Calculated properties

Within r2SCAN+rVV10, NiPtO4 (P-3m1) is found to have an average electron effective mass of 1.23 m0.
HfPt2S6 (P-31m) was studied in DFT (LDA), where its average electron effective mass equals 0.92 m0.
Within HSE06+D3(BJ), triclinic C18H10Cl2O2S2 (P-1, #2) (uniaxially strained by -1.2% along [100]) (remark: doubtful) is found to have an average electron effective mass of 5.59 m0.
Within DFT-PBEsol, rhombohedral AlAsIn4P4 (R3m, #160) (biaxially strained by -2% in the (11-20) plane) is found to have an average electron effective mass of 0.07 m0.
Within DFT-PBEsol, CdZnTe2 (P-4m2) is found to have an average electron effective mass of 0.07 m0.
orthorhombic Al2SSe2 (Immm, #71) was studied in TASK, where its average electron effective mass equals 0.92 m0.
monoclinic C14H4Se12 (P21, #4) (lattice fixed to that of C14H4S12) was studied in HSE06+D3, where its average electron effective mass equals 2.77 m0.
Within r2SCAN+D3(BJ), AgS2TaO7 (Cmcm) (+1.6% biaxial strain in the (100) plane, other dimensions held) (remark: doubtful) is found to have an average electron effective mass of 2.23 m0.
SiCl3 (R-3) (-2.4% biaxial strain in the (0001) plane, other dimensions held) was studied in HLE17, where its average electron effective mass equals 2.15 m0.
Within DFT (LDA), BeMg3S4 (I-42m) is found to have an average electron effective mass of 0.44 m0.
rhombohedral As2S2Se (R-3m, #166) was studied in DFT (LDA) (remark: doubtful: the gap is so narrow that the bands may be inverted), where its average electron effective mass equals 0.14 m0.
Within DFT-r2SCAN, MoWO6 (P4mm) (remark: doubtful) is found to have an average electron effective mass of 0.26 m0.